Calculated properties

* GaB3As2Sb2 (space group No. 156): DFT-LDA mean density of states in a window of roughly ±0.2 eV centred on E_F 0.040 states/eV per atom